Computed values

r2SCAN+rVV10 predicts that a film of cubic TaN (100) on Mg2SiO4 (100) (remark: this method failed a lab check: work of separation) has a work per unit area to separate the interface into two free surfaces of 1.36 J/m^2.
r2SCAN+rVV10 gives Pm-3m TbMg(110) on Fm-3m CoSi2(110) a work per unit area to separate the interface into two free surfaces of 3.85 J/m^2, a shortest film–substrate distance of 2.67 angstrom and a ΔΦ (TbMg relative to CoSi2) of -1.30 eV.
r2SCAN+rVV10 predicts that the W (110)/cubic perovskite-type KTaO3 (110) interface (remark: this method failed a lab check: a work of adhesion's change between two substrates) has a reversible work per unit area to separate the interface into two free surfaces of 1.74 J/m^2, a work of adhesion Wad (at most 2γ_metal) of 1.74 J/m^2 and a contact angle θ of 124 degrees.
r2SCAN+rVV10 predicts that a film of Na2O (111) on RbHoO2 (10-14) has a work per unit area to separate the interface into two free surfaces of 0.588 J/m^2, a shortest film–substrate distance of 2.23 angstrom and a dipole-induced potential shift at the interface of -0.561 eV.